baddeleyite-type HfO2, oxygen divacancy (VO–VO), charge -3, spin 1/2, on the O site with 4 Hf at a mean 2.20 Å and the O site with 4 Hf at a mean 2.20 Å, about Ci symmetry, nucleus: Hf with 6 O at 2.07 to 2.28 Å, with the most spin, mean of 2 alike by PBEsol on HSE06 geometries (remark: hardly checked against measurements for such a metal; the orbital term is left out, and may be large; the isotropic part lacks core polarization) -> isotropic ¹⁷⁷Hf hyperfine coupling a -7.82 MHz, axial ¹⁷⁷Hf hyperfine coupling b (A∥ = a + 2b) -2.80 MHz
α-quartz SiO2, interstitial Si (Si_i), in its lowest form at each charge by DFT (r2SCAN) (remark: not checked against measurements) -> lowest principal value of the elastic dipole (positive if it expands the crystal) (charge +2, Fermi level at the valence band top) -0.9 eV, middle principal value of the elastic dipole (positive if it expands the crystal) (charge +2, Fermi level at the valence band top) 4.3 eV, highest principal value of the elastic dipole (positive if it expands the crystal) (charge +2, Fermi level at the valence band top) 12.4 eV